Calculated properties

When monoclinic P21/c Hf0.5Zr0.5O2 (clamped to the polar phase's (101) plane at -3% biaxial strain, in its own lowest orientation, one quasi-random Hf16Zr16O64 cell) is calculated with PBEsol (remark: not checked against measurements; the monoclinic phase is strongly distorted), the ⟨ε^S⟩, static relative permittivity is 24.6, the static permittivity normal to the film (at fixed strain, with its long axis at about 45° to the film's normal, its twofold axis in the film's plane and the normal within its acute angle) is 21.4, the mean high-frequency relative permittivity is 5.13, the minimum principal value of the static relative permittivity tensor at fixed strain is 17.4, the median principal value of the static relative permittivity tensor, constant strain is 21.8 and the largest eigenvalue of the static dielectric tensor at fixed strain is 34.6. We ran r2SCAN+rVV10//rev-vdW-DF2 on RuF5* + Si(CH3)3* → RuF4* + SiF(CH3)3* on Ru(0001) (remark: the same calculation in rev-vdW-DF2 missed its lab check; a lower minimum lies just before the saddle; further bonds break past the saddle) and found that its reaction barrier referenced to the separately adsorbed reactants is 0.55 eV. We ran scalar-relativistic r2SCAN on an isolated pair of neutral P and V atoms (lowest electronic state found, positive if the V end is positive) and found that its electric dipole moment at an internuclear distance of 0.45 Å is 6.33 D, its electric dipole moment at an internuclear distance of 0.5 Å is 4.73 D, its electric dipole moment at an internuclear distance of 0.6 Å is 2.91 D, its electric dipole moment at an internuclear distance of 0.7 Å is 3.53 D, its electric dipole moment at an internuclear distance of 0.8 Å is 1.24 D and its electric dipole moment at an internuclear distance of 0.9 Å is 2.24 D. When Al substituting for Co at the Σ3 (112)[1-10] symmetric tilt grain boundary in fluorite CoSi2 (2.89 solute atoms per nm²) is calculated with LAK + Landauer transport (remark: the same calculation in r2SCAN missed its lab check on pure metals' clean boundaries; the solute changed the boundary's structure; may not be converged), the added area-specific resistance vs. the undoped boundary is -0.19 fΩ m², the specific resistance (resistance × area) is 1.61 fΩ m², the mean electron reflection probability is 56.5 % and the area-normalised Landauer conductance, G/A is 0.3511 ×10¹⁵ S/m². We ran r2SCAN+rVV10//rev-vdW-DF2 on CH3C(O)CC(CH3)O* + O* → CH3C(O)CC(CH2)O* + OH* on Mo(110) (remark: not checked against measurements) and found that its reaction energy with each species adsorbed separately is 0.86 eV. When Al-substituted polar orthorhombic ZrO2 with Al on 6.25% of cation sites and 1.56% of the O sites vacant to compensate it ((111) film at -1% biaxial strain, one quasi-random Zr30Al2O63 cell, single domain, axis 1 the long one and 3 along the polarization as counted from fluorite) is calculated with r2SCAN (remark: not checked against measurements; the polar phase is strongly distorted), the stiffness matrix element C11 is 318 GPa, the stiffness matrix element C22 is 391 GPa, the stiffness matrix element C33 is 398 GPa, the stiffness matrix element C23 is 134 GPa, the stiffness matrix element C13 is 109 GPa and the stiffness matrix element C12 is 133 GPa. When a Rh dopant on a Si site in α-silicon nitride (P31c) (on the 6c site with 4 N neighbours at a mean 1.74 Å) is calculated with r2SCAN (remark: the spin is unsure), the N_unpaired (q = +1) is 0.0, the N_unpaired (q = 0) is 1, the N_unpaired (q = -3) is 0.0, the N_unpaired (q = -4) is 1 and the N_unpaired (q = -5) is 0.0. When the Si vacancy neighboring H in an interstitial position in α-quartz silicon dioxide (P3221) (charge 0, spin 1/2, about C1 symmetry, nucleus: H with 1 O at 0.96 Å, part of the defect, 2.45 Å from the atom with the most spin) is calculated with PBEsol on HSE06 geometries, the A_iso(¹H) is 0.06 MHz, the ¹H dipolar hyperfine coupling T (A∥ = a_iso + 2T) is 4.75 MHz and the Voronoi spin population of the atom is 0.000 electrons. We ran ωB97X-D3(BJ) on the transition state of the gas-phase silylation Rh(CH2CHCHCH2)Cp + SiH4 → Rh(CH2CHCHCH2)(SiH3) + CpH (singlet path) and found that its breaking rhodium–carbon bond distance is 2.13 Å, its Mayer bond order for the Rh-C bond being cleaved is 1.04, its breaking hydrogen–silicon bond distance is 2.26 Å, its Mayer bond order for the H-Si bond being cleaved is 0.14, its r(Rh–Si) for the bond being formed is 2.32 Å and its MBO of the forming Rh–Si bond is 0.84. We ran r2SCAN on molecular O2 at an interstitial site in a-In-Zn-O (In:Zn atomic ratio 1:3) (at a site beside a void where it rests at charge 0 as a triplet O2 molecule, with O bonded to Zn at 2.23 Å, and O bonded to In at 2.48 Å) (remark: a learned potential made the glass; not checked against measurements, and a related check on crystals missed; one site in one model; in a larger cell the conduction band may take its electrons) and found that its (0/2-) level's depth below the conduction band minimum is 0.39 eV and its (-/2-) level's depth below the conduction band minimum is -0.09 eV. When B-doped Σ3 (112)[1-10] symmetric tilt grain boundary of fcc Cu (one solute atom per 0.63 nm²) is calculated with r2SCAN (remark: not checked against measurements), the E_seg^FS (interstitial site in bulk Cu → most stable site on either fracture surface, negative = bound) is -0.80 eV. We ran r2SCAN on monoclinic P21/c ZrO2 (clamped to the polar phase's (111) plane at +2% biaxial strain, in its own lowest orientation) (remark: not checked against measurements) and found that its energy referenced to the polar Pca21 film is -16.3 meV per formula unit.